[HSE] Mg5Al9 in R-3m, neutral Mg-on-Al antisite (site 2 of 3), 56-atom cell, Mg-rich (remark: doubtful: it includes the strain energy of another functional's geometry): formation energy = 0.1 eV
[r²SCAN] Cu2Pt3W(101) in P4/mmm, thickness t = 5.4 Å: density of states within about 0.2 eV of the Fermi level = 0.688 states/eV per atom
[r²SCAN] As4CsKNa10 in C2/m: energy of mixing from CsNa5As2 and KNa5As2 in the Immm structure = 2.772 meV/atom
[r²SCAN] Al2Cu2Pd2TiZr in P-4m2: density of states within about 0.4 eV of the Fermi level = 0.429 states/eV per atom
[MACE-MPA-0 (machine-learned potential)] Ru7B3 in P63mc, O substituting for B, 1 in 12: substitution energy = 1.5 eV
[r2SCAN+D3(BJ)] Hf6ZrTiN2 in Fm-3m: formation energy = -0.8 eV/atom
[HSE] FeNiPdPt(11-20) in R3m, thickness t = 6.7 Å: work function = 4.4 eV
[GGA-PBEsol] Y2AgGa9 in P4/mmm, neutral Ga vacancy (site 2 of 4), 24-atom cell: density of states within about 0.4 eV of the Fermi level = 0.372 states/eV per atom
[r²SCAN] Co2GeV in I4/mmm: lattice constant a = 4.047 Å, lattice constant c = 5.723 Å, density = 8.552 g/cm³, mean distance to the nearest neighbour = 2.478 Å, mean distance from V to its 8 nearest neighbours = 2.478 Å
[GGA-PBEsol] GeSbV, (100)-oriented film, roughly 7 angstroms thick, using the ordered phase's crystallographic axes: density of states within about 0.2 eV of the Fermi level = 0.659 states/eV per atom, spin polarisation near the Fermi level = -6.82 %, largest spin moment on one atom = 1.484 μB
[HSE06+D3] ordered TiSe2.5S0.5 in Pm: volume = 21 Å³/atom
[optB88-vdW] In4Ag7AuBi2Sb2 in Cm (remark: doubtful: it includes the strain energy of another functional's geometry): formation energy = 0.1 eV/atom